With PBEsol+DMFT at 600 K with a fixed double counting, paramagnetic, with an assumed rate for phonons, we obtain for Heusler Co₂VAl (double counting: fixed, bands: pbesol, kelvin: 600) a ρ (paramagnetic, DMFT, T = 600 K) of 122 μΩ·cm and a thermopower S (DMFT, PM phase, 600 K) of -35 μV K⁻¹.
With DFT-r2SCAN, we obtain for the (31-1) surface of Ca2Sn3O8 [C2/m] a surface energy σ of 0.98 J m⁻².